DFT results

With HSE, we obtain for the (110) facet of tetragonal TiNbWAl (P4mm) (11.5 Å thick) (remark: doubtful: it includes the strain energy of another functional's geometry) a surface energy γ of 2.52 J/m2.
Calculations on the (0001) facet of C40 TiSi₂ (4.4 Å thick) with LDA yield a surface energy γ of 2.14 J/m2.
With PET-OMat-S (machine-learned potential), we obtain for the (110) facet of tetragonal HfZr₂Zn₃ (P4/mmm) (4.6 Å thick) a surface energy γ of 1.53 J/m2.
With r2SCAN+SOC, we obtain for the (100) facet of tetragonal TaW₄Mo₄ (I4/mmm) (4.7 Å thick) (remark: doubtful: it includes the strain energy of another functional's geometry) a surface energy γ of 4.04 J/m2.
Calculations on the (100) facet of tetragonal Pd₄Au₄Ag (I4/mmm) (12.7 Å thick) with GGA-PBEsol yield a surface energy γ of 1.64 J/m2.
Calculations on the (10-10) surface of TiCoAl (P63/mmc) (10.8 Å film) with SG4 (remark: doubtful: it includes the strain energy of another functional's geometry) yield a surface energy γ of 2.60 J/m2.
With r2SCAN+D3(BJ), we obtain for the (110) facet of tetragonal ScAg₂Zn (P4mm) (11.7 Å thick) a surface energy γ of 1.34 J/m2.
Calculations on the (10-10) surface of layered LiMoO2 (R-3m) (4.0 Å film) with GGA-PBEsol yield a surface energy γ of 1.89 J/m2.
With SevenNet-l3i5 (machine-learned potential), we obtain for the (100) surface of Sc4Ga2O (I4/mmm) (10.4 Å film) a surface energy γ of 1.01 J/m2.
With r²SCAN, we obtain for the (100) facet of monoclinic La₈AgSn₂ (C2/m) (9.4 Å thick) a surface energy γ of 0.89 J/m2.
Calculations on the (100) facet of monoclinic InGaTe₃ (C2) (6.4 Å thick) with MACE-MPA-0 (machine-learned potential) yield a surface energy γ of 0.20 J/m2.
With r2SCAN+SOC, we obtain for the (100) facet of tetragonal Y₂Sb (P4/nmm) (11.0 Å thick) (remark: doubtful: it includes the strain energy of another functional's geometry) a surface energy γ of 1.02 J/m2.
With AM05, we obtain for the (110) facet of tetragonal BaCrO₄ (I4₁/amd) (5.6 Å thick) a surface energy γ of 0.35 J/m2.
Calculations on the (110) facet of B2 ScAg (7.2 Å thick) with r²SCAN yield a surface energy γ of 1.26 J/m2.
Calculations on the (110) facet of half-Heusler ScNiSb (12.8 Å thick) with GGA-PBEsol yield a surface energy γ of 1.59 J/m2.
With r²SCAN, we obtain for the (100) surface of NiAs-type IrSn (P63/mmc) (10.0 Å film) a surface energy γ of 1.60 J/m2.